[DFT-r2SCAN] monoclinic HfO2, silicon replacing hafnium, M_tot = 0 μ_B at q = 0, M_tot = 1 μ_B at q = -1, metastable state at q = 0 (remark: one vibration describes it poorly; the host also self-traps holes; such barriers missed their lab check, and real ones can be far lower): classical capture barrier from the configuration-coordinate curves (hole capture at charge -1) = 2.26 eV
[HISS] Si-I, pair made of a substitutional palladium atom and hydrogen in an interstitial position, overall spin moment 0 μB when the defect charge is +1, 1 μB when it is 0 (remark: from an extrapolated curve; such barriers missed their lab check, and real ones can be far lower): classical capture barrier from the configuration-coordinate curves (electron capture at charge +1) = 1.97 eV
[DD-r2SCAN] wurtzite GaN (No. 186), pair made of germanium replacing gallium and hydrogen in an interstitial position, M_tot = 0 μ_B at q = +2, M_tot = 1 μ_B at q = +1, metastable state at q = +2 (remark: one charge is never the lowest (negative U); the pair isn't bound at some charges; such barriers missed their lab check, and real ones can be far lower): classical capture barrier from the configuration-coordinate curves (hole capture at charge +1) = 0.62 eV
[DD-r2SCAN] beta-Si3N4, nitrogen vacancy, on N bonded to 3 Si at 1.74 Å on average, magnetization 1 μB per cell at charge 0 and 0 μB per cell at charge -1, not the lowest-energy form at charge 0 (remark: from an extrapolated curve; such barriers missed their lab check, and real ones can be far lower): classical capture barrier from the configuration-coordinate curves (electron capture at charge 0) = 1.22 eV
[HISS] 4H-SiC, iron in an interstitial position, M_tot = 3 μ_B at q = +1, M_tot = 2 μ_B at q = 0, metastable state at q = 0 (remark: such barriers missed their lab check, and real ones can be far lower): classical capture barrier from the configuration-coordinate curves (electron capture at charge +1) = 0.36 eV, Marcus capture barrier (electron capture at charge +1) = 0.23 eV, classical capture barrier from the configuration-coordinate curves (hole capture at charge 0) = 2.39 eV
[DFT-r2SCAN] low quartz (SiO2), bromine replacing oxygen, overall spin moment 1 μB when the defect charge is 0, 0 μB when it is -1 (remark: such barriers missed their lab check, and real ones can be far lower): classical capture barrier from the configuration-coordinate curves (electron capture at charge 0) = 0.00 eV, Marcus capture barrier (electron capture at charge 0) = 0.02 eV, classical capture barrier from the configuration-coordinate curves (hole capture at charge -1) = 1.49 eV, Marcus capture barrier (hole capture at charge -1) = 0.90 eV